DFT results

formula  symmetry  system  method  true (Cauchy) shear stress when sheared by 1.4% [GPa]  true (Cauchy) shear stress when sheared by 3.5% [GPa]  true (Cauchy) shear stress when sheared by 7% [GPa]  true (Cauchy) shear stress when sheared by 10.5% [GPa]  true (Cauchy) shear stress when sheared by 14% [GPa]  true (Cauchy) shear stress when sheared by 17.5% [GPa]
TaSi2  P6222  C40 structure, in shear on (11-20) along [0001], other stresses relaxed  r²SCAN  2.11  5.24  10.3  15.1  19.2  22.3